Computed values

1. CsAg(NO3)2 [C2/m]: r2SCAN+rVV10 magnetic moment per atom 0.00 Bohr magnetons per atom
2. Ti4CN3 [R-3m]: r2SCAN+rVV10 magnetic moment per atom 0.00 Bohr magnetons per atom